Calculated properties

SOGGA predicts that Sc₄Au₃In (R3̄m, No. 166) has a DOS near E_F (about ±0.2 eV) of 0.802 states/eV per atom.
r2SCAN+SOC predicts that Au5In (P-62m) has a DOS near E_F (about ±0.2 eV) of 0.296 states/eV per atom.
PBEsol predicts that LaGe (Pnma) has a DOS near E_F (about ±0.2 eV) of 0.859 states/eV per atom.
LDA gives TaAl (P6̄m2, No. 187) a DOS near E_F (about ±0.2 eV) of 0.510 states/eV per atom, a Fermi velocity averaged over the Fermi surface of 5.800 10⁵ m/s, an unscreened plasma energy averaged over polarisation directions of 5.652 eV, an ω_p (basal plane) of 6.414 eV, a c-axis Drude plasma frequency of 3.680 eV and a ρ × λ (directional average) of 10.18 10⁻¹⁶ Ω m².
PBEsol gives AgIr₇ (P4/mmm, No. 123) a DOS near E_F (about ±0.2 eV) of 0.848 states/eV per atom.
LDA predicts that ZrNbAl₄ (F4̄3m, No. 216) (under biaxial strain of -0.5% in the (001) plane) has a DOS near E_F (about ±0.2 eV) of 0.383 states/eV per atom.
OFR2 predicts that NaIn₃ (I4/mmm, No. 139) has a DOS near E_F (about ±0.2 eV) of 0.411 states/eV per atom and a Fermi velocity averaged over the Fermi surface of 10.34 10⁵ m/s.
SOGGA predicts that LaScNi₂Ga₂ (P3̄m1, No. 164) (same cell size and shape as LaScNi₂Sn₂) (remark: doubtful: a control may not isolate what it is meant to, or may not be quite as described) has a DOS near E_F (about ±0.2 eV) of 0.989 states/eV per atom.
HISS predicts that Pt₂Co₃ (R3̄m, No. 166) (same cell size and shape as Pt₂Cu₃) has a DOS near E_F (about ±0.2 eV) of 0.282 states/eV per atom, a degree of spin polarisation around E_F of -18.01 % and a highest spin moment of any atom of 2.393 μ_B.
r²SCAN gives Ga₃AlAs₃N (R3m, No. 160) a DOS near E_F (about ±0.2 eV) of 0.060 states/eV per atom.
SG4 predicts that AuPd₂In₃ (P4/mmm, No. 123) has a DOS near E_F (about ±0.2 eV) of 0.311 states/eV per atom.
HSE06 gives LaNi₃Cu₂ (Cmmm, No. 65) a DOS near E_F (about ±0.2 eV) of 0.320 states/eV per atom.
r²SCAN gives La2CdCuSi2 (P-6m2) a DOS near E_F (about ±0.2 eV) of 0.731 states/eV per atom, an unscreened plasma energy averaged over polarisation directions of 2.481 eV, an ω_p (basal plane) of 2.834 eV, a ρ × λ (directional average) of 22.79 10⁻¹⁶ Ω m², a (ρλ)_ab of 18.60 10⁻¹⁶ Ω m² and a c-axis resistivity–mean free path product of 41.54 10⁻¹⁶ Ω m².
OFR2 predicts that NbIr₃ (Pm3̄m, No. 221) (uniaxial strain ∥ [111]: +1%) has a DOS near E_F (about ±0.2 eV) of 0.384 states/eV per atom, a Fermi velocity averaged over the Fermi surface of 6.196 10⁵ m/s, an E_strain of 2.698 meV per atom and a uniaxial tensile stress (negative in compression) of 6.101 GPa.
HSE06 gives TiNb2TaC4 (Pmm2) a DOS near E_F (about ±0.2 eV) of 0.280 states/eV per atom.
PBEsol+D3 predicts that trigonal barium disilicide (+1.5% biaxial strain parallel to (0001), zero out-of-plane strain) has a DOS near E_F (about ±0.2 eV) of 0.392 states/eV per atom, a Fermi velocity averaged over the Fermi surface of 5.887 10⁵ m/s, an E_strain of 5.399 meV per atom and a mean in-plane normal stress in the tension-positive convention of 2.215 GPa.